Calculated properties

| formula | symmetry | functional | net moment [μB/atom] |
|---|---|---|---|
| BaGd2NiO5 | No. 71 | r2SCAN+U | 0.00 |
| Sr2NiTeO6 | I4/m | r2SCAN+U | 0.00 |